According to r²SCAN with semicore states, an In atom (bonded to 6 O at 2.09 to 2.48 Å) in amorphous In-Ga-O with In:Ga = 3:1 (defect-free, quenched sample 4) (remark: such values missed their lab check, which had only other elements; a learned potential made the glass; the sign means little, as η is near 1) has a quadrupole coupling C_Q of ¹¹⁵In of 293 MHz.